DFT results

* CuO (space group P4_2/mmc, tetragonal): HSE06 density of states N(E) averaged over approximately E_F ± 0.4 eV 0.382 states/eV per atom
* Zr2PtCo3Ge4 (space group P-4m2, tetragonal): LDA density of states N(E) averaged over approximately E_F ± 0.4 eV 0.575 states/eV per atom
* HfZrCSi (space group Pm, monoclinic): mBEEF density of states N(E) averaged over approximately E_F ± 0.4 eV 0.311 states/eV per atom
* NbMoWAl (space group P4/mmm), 1 + 1 superlattice: rev-vdW-DF2 density of states N(E) averaged over approximately E_F ± 0.4 eV 0.868 states/eV per atom
* ZnPd3 (space group P63/mmc): AM05 density of states N(E) averaged over approximately E_F ± 0.4 eV 0.882 states/eV per atom
* Sc2AsS (space group R-3m, rhombohedral): PBEsol density of states N(E) averaged over approximately E_F ± 0.4 eV 0.376 states/eV per atom, shear modulus (VRH average) 63.84 GPa, Hill Young's modulus E_H 157.6 GPa, elastic stiffness constant C11 178.3 GPa, elastic stiffness constant C12 50.05 GPa, elastic stiffness constant C13 68.23 GPa
* SrIr2B2 (space group Fddd, orthorhombic): BLYP density of states N(E) averaged over approximately E_F ± 0.4 eV 0.197 states/eV per atom
* SrNiPdGaSi (space group P4/nmm), 1 + 1 superlattice: WC density of states N(E) averaged over approximately E_F ± 0.4 eV 0.569 states/eV per atom